First-principles data

Sb at the Si position (Sb_Si) in FeB-type SiTi in Pnma (sublattice concentration 1/16) was studied in DFT (PBE), where its N(E) within ~0.4 eV of E_F equals 0.445 states/eV per atom. Within DFT (PBE), the (11-20) surface of Be2BrN2Y in P-6m2 (film 4.7 angstroms in thickness) (remark: doubtful: the cells may differ in a second way, such as a distortion that only some of them made, so their differences needn't come from the stated change) is found to have a valence band maximum below the vacuum level of 4.06 eV. Within DFT (PBE), Ga at the Co position (Ga_Co) (4-fold site) in Co3S4 in I4_1/amd (sublattice concentration 1/12) is found to have an a-axis length of 6.646 Å, a c-axis length of 9.375 Å, an average distance from the dopant site to its 4 nearest neighbors of 2.312 Å and a relative variation of the volume per atom of 3.364 %. Within DFT-LDA, the (100) surface of BaO6Ta2 in Pbam (film 9.1 angstroms in thickness) is found to have a calculated bandgap of 2.69 eV. Experimentally, bulk BaO6Ta2 (orthorhombic) has a band gap of 4.1 eV. The (001) surface of monoclinic ZrO2 in P21/c (7.8 Å film) was studied in HSE06@PBE, where its electron affinity χ equals 2.53 eV. As measured, ZrO2 (phase not stated) has an electron affinity of 2.5 eV. The (100) surface of InGaP2 in Pmn21 (8.0 Å film) was studied in DFT (PBEsol), where its average nearest-neighbour interatomic distance equals 2.383 Å, its height difference between the highest and lowest nuclei in the film equals 6.626 Å and its minimum interatomic distance equals 2.318 Å. Al at the Ge position (Al_Ge) in Heusler GeLiPd2 in Fm-3m (25% Al doping) was studied in AM05, where its N(E) within ~0.4 eV of E_F equals 0.442 states/eV per atom. Fe at the Ni position (Fe_Ni) in ilmenite NiO3Ti in R-3 (12.5% Fe doping) was studied in r2SCAN+rVV10 (remark: not the ground state), where its total magnetization of the cell equals 18 Bohr magnetons and its largest on-site spin moment equals 3.480 Bohr magnetons. Within DFT (PBEsol), ordered Al0.75In0.25P in P-43m is found to have a v_t (polycrystal) of 3.672 km s⁻¹ and a Debye temperature from elastic constants of 437.7 K. Within DFT (PBEsol), the (100) surface of CsCNS in Pnma (4.0 Å film) is found to have an electron affinity χ of 1.51 eV. A two-dimensional structure of ordered GaTe0.5Se0.5 in R3m (2L) was studied in HSE06@PBE (remark: doubtful), where its valence band maximum below the vacuum level equals 5.18 eV. The (001) surface of O2Ti in Pnma (film 9.1 angstroms in thickness) was studied in DFT (PBE), where its average nearest-neighbour interatomic distance equals 1.862 Å, its height difference between the highest and lowest nuclei in the film equals 7.749 Å and its minimum interatomic distance equals 1.808 Å. A neutral Cu interstitial defect (Cu_i) in ordered Ge2.5Si0.5N4 in Pm (28-atom supercell, elemental reference states) was studied in r2SCAN meta-GGA, where its formation energy E_f equals 3.67 eV. Ge2HfO8Sn in C2 was studied in HSE06@PBE, where its calculated width of the largest electronic gap close to E_F equals 4.247 eV and its calculated highest occupied to lowest unoccupied eigenvalue gap equals 4.247 eV. Within DFT (PBEsol), S at the As position (S_As) in AsBeGeP in R3m (25% S doping) is found to have a N(E) within ~0.4 eV of E_F of 0.148 states/eV per atom. Within HSE06@PBE, a neutral S-on-Zn antisite defect (S_Zn) (site 5 of 5) in SZn in Cm (calculated in a cell of 30 atoms) is found to have a calculated width of the largest electronic gap close to E_F of 2.046 eV and a calculated highest occupied to lowest unoccupied eigenvalue gap of 2.046 eV. Experimentally, undoped SZn (sphalerite, F-43m) has a band gap of 3.6 eV (at Γ). Within DFT (PBE), In8S6SeTe in Cm is found to have a v_L (polycrystal) of 2.624 km s⁻¹, a v_t (polycrystal) of 1.653 km s⁻¹ and a Debye temperature from elastic constants of 178.6 K. The (11-20) surface of CoFe in P-6m2 (film 7.3 angstroms in thickness) was studied in DFT (PBEsol), where its total magnetic moment per atom equals 2.24 μB per atom. Within HSE06 hybrid DFT, the (100) surface of ordered Si0.5Sn0.5 in Pmm2 (film thickness: 10.7 Å, termination: H) is found to have a valence band maximum below the vacuum level of 4.88 eV. Within vdW-DF-C09, a neutral Ir vacancy (V_Ir) (site 2 of 2) in Ir2NiPtSi4 in Pm (32-atom supercell, elemental reference states) (remark: doubtful: it includes the strain energy of another functional's geometry) is found to have a formation energy E_f of 2.49 eV. The (11-20) surface of CLaLi3Se in P3m1 (film 4.0 angstroms in thickness) was studied in SevenNet-0 (machine-learned potential), where its E_surf equals 0.38 J m-2. The (100) surface of B31 GeRh (film 8.5 angstroms in thickness) was studied in DFT (PBE), where its calculated bandgap equals 0.00 eV. As measured, bulk GeRh (B31 (MnP type), Pnma) has a band gap of 0 eV (a metal, no gap). Within PBE+D3(BJ), a two-dimensional structure of 2H-S2V (5L) is found to have a total magnetic moment per atom of 0.28 μB per atom. Cd2Mg2SSe5Zn2 in P3m1 was studied in DFT (PBEsol) (remark: doubtful: it includes the strain energy of another functional's geometry), where its formation energy equals -0.79 eV per atom.